{"formula": "CoTeI", "sg": "No. 59", "case": "nanosheet, 2 monolayers", "xc": "r2SCAN+rVV10", "energy of cleavage [J/m²]": 0.3}
{"formula": "Sb6S4Te5", "sg": "C2/m", "case": "sheet, 2 layers", "xc": "r2SCAN+D3(BJ)", "energy of cleavage [J/m²]": 0.3}